Calculated properties

Within HSE06, Ti on Se's site in free-standing monolayer 2H-MoSe2 (remark: such sites, shapes and spins missed their lab check) is found to have a M_tot (spin only, q = -1) of 1 μ_B, a distance from Ti to the nearest Mo atom, charge state q = -1 of 2.67 angstrom and a Bader charge on Ti (q = -1) of 1.10 e.
CO/Rh(111), clean surface (adsorbed as the whole molecule, 1.01 per square nanometre) was studied in r2SCAN+rVV10, where its net atoms-in-molecules (Bader) charge on the adsorbate equals -0.35 e and its change in surface work function due to the adsorbate equals 0.36 eV.
Within scalar-relativistic r2SCAN, a pair of neutral S atoms in vacuum (lowest-energy state found, separate α and β spatial orbitals) is found to have a net number of unpaired spins at a separation of 0.9 Å of 2, a net number of unpaired spins at a separation of 1 Å of 2, a net number of unpaired spins at a separation of 1.1 Å of 2, a net number of unpaired spins at a separation of 1.2 Å of 2, a net number of unpaired spins at a separation of 1.3 Å of 2 and a net number of unpaired spins at a separation of 1.4 Å of 2.
Within HSE06, wurtzite GaN with In on 50% of the cation sites (stress-free, one quasi-random Ga24In24N48 cell) (remark: not checked against measurements) is found to have a c-axis longitudinal acoustic velocity with piezoelectric stiffening of 6.84 km s⁻¹.
the product complex of the gas-phase oxygen transfer CrO2Cl2 + CO → CrOCl2 + CO2 (calculated as a singlet) was studied in PBE0-D3(BJ)//ωB97X-D3(BJ) (remark: not checked against measurements; spin-contaminated), where its enthalpy minus the summed enthalpies of the isolated reactants, all at 298 K equals -205.6 kJ mol⁻¹.
A substitutional As atom (As(Te)) in Te-I was studied in HSE06 (remark: this method missed its lab check), where its highest stable charge state equals 0.00 e and its lowest stable charge state q equals -1 e.
Within rev-vdW-DF2, Ta3P in P4_2/nbc is found to have a highest phonon wavenumber, LO-TO splitting not included of 386 1/cm, a zero-point vibrational energy of 0.034 eV atom⁻¹ and a phonon entropy at 298 K per mole of formula units of 130.3 J/(mol K).
Within PBEsol + Boltzmann transport with a constant mean free path, Pd2BaP2 in P4/mmm (after r2SCAN structural relaxation) (remark: not checked against measurements) is found to have an orbital MR (B ⊥ I, Bλ = 100 T nm, three-axis average) of 0.45 %, an orbital MR (B ⊥ I, Bλ = 1000 T nm, three-axis average) of 13 %, a longitudinal orbital magnetoresistance Δρ/ρ at Bℓ = 100 T nm, averaged over three axes of 0.11 % and a longitudinal orbital magnetoresistance Δρ/ρ at Bℓ = 1000 T nm, averaged over three axes of 2.4 %.
Within HISS, absorbed moisture (a single H2O, molecular or as two -OH groups) in amorphous indium-gallium-zinc oxide with a metal atom ratio of 4:2:3 (at a site beside a void where it rests at charge 0 as two hydroxyls, with O bonded to In at 2.21 Å, In at 2.24 Å, Zn at 2.44 Å, and O bonded to In at 2.17 Å, In at 2.21 Å) (remark: a learned potential made the glass; not checked against measurements, and a related check on crystals missed; one site in one model) is found to have a relative energy of the two-OH form (intact molecule taken as zero) of -0.31 eV.
an isolated O⁰–Sr⁰ atom pair (lowest-energy state found, separate α and β spatial orbitals) was studied in scalar-relativistic r2SCAN, where its net number of unpaired spins at a separation of 1 Å equals 0.00, its net number of unpaired spins at a separation of 1.1 Å equals 0.00, its net number of unpaired spins at a separation of 1.2 Å equals 0.00, its net number of unpaired spins at a separation of 1.3 Å equals 0.00, its net number of unpaired spins at a separation of 1.4 Å equals 0.00 and its net number of unpaired spins at a separation of 1.5 Å equals 0.00.
Within HSE06, W on Ga's site with added F near the interface of amorphous SiO2 on amorphous InGaZnO4 (model 2) (2.5 Å into the amorphous InGaZnO4 from interface 1) (remark: one site in one model; includes a wider rearrangement of the stack; not checked against measurements) is found to have a passivation reaction energy referenced to F2 molecules, with the Fermi level at mid-gap of amorphous InGaZnO4 (negative = exothermic) of -2.31 eV and a ΔE of the reaction defect + HF → passivated defect + 1/2 H2 at EF = midgap of amorphous InGaZnO4 (ΔE < 0 exothermic) of 0.60 eV.
Within transition-state theory on HSE06-D3(BJ)//r2SCAN+rVV10, pentakis(dimethylamido)tantalum adsorbed on a full inhibitor layer of (dimethylamino)trimethylsilane (bound by SiMe3(NMe2) + H* → SiC3H9* + C2H7N; 2.8 per nm²), less one molecule per cell, on amorphous SiO2 with 4.1 OH per nm² (1.45 nm² cell, gas at 10 Pa) (remark: not checked against measurements; one patch of a glass that a learned potential made; the slab has a lower form; with estimated vibrations) is found to have a log10 θeq of the intact molecule at 250 °C, neglecting reactions of -9.0.
Within rev-vdW-DF2//r2SCAN+rVV10, the reaction Ru(tmm)(CO)3 → Ru(tmm)(CO)2* + CO* (Ru(tmm)(CO)3 = tricarbonyl(trimethylenemethane)ruthenium) at a full inhibitor layer of aniline (bound by aniline → C6H6N* + ½ H2; 5.4 per nm²), less one molecule per cell, on clean Cu(111) (1.48 nm² surface unit cell) (remark: not checked against measurements; a surface atom is drawn up, over an unknown barrier; from a constrained structure, not a true saddle) is found to have a transition-state energy relative to the separated reactants of 2.77 eV, a transition-state energy relative to the adsorbed state of 3.20 eV and an inhibitor-induced shift in transition-state energy (inhibited minus uninhibited surface, each at its best site) of 2.84 eV.
the gas-phase dissociation MoMe5 → MoMe4 + CH3 was studied in CCSD(T)//ωB97X-D3(BJ) (remark: not checked against measurements), where its dissociation energy at 0 K equals 1.39 eV.
Within RPBE//rev-vdW-DF2, the reaction Al(N(CH3)2)2* + TiBr4* → Al(N(CH3)2)2Br* + TiBr3* on Al-terminated γ-TiAl(110) (remark: may include the slab's own magnetism; the program warned about an electronic state; close to its periodic image, so may depend on the cell's size; a lower minimum lies just before the saddle) is found to have an activation energy Ea (reference: reactants adsorbed separately) of 0.47 eV.
Within ωB97M-V//ωB97X-D3(BJ), the gas-phase reaction HfI4 + Si(CH3)(OSiH3)3 → Hf(CH3)I3 + SiI(OSiH3)3 (second reactant: a molecular model of a methyl; surface modeled: a low-k organosilicate) (remark: another of the model's groups binds in the highest saddle, which may lie too low) is found to have a ratio of the Eckart tunneling-corrected to the uncorrected rate constant for the highest TS at 100 °C of 1, a ratio of the Eckart tunneling-corrected to the uncorrected rate constant for the highest TS at 200 °C of 1, a ratio of the Eckart tunneling-corrected to the uncorrected rate constant for the highest TS at 300 °C of 1 and a ratio of the Eckart tunneling-corrected to the uncorrected rate constant for the highest TS at 400 °C of 1.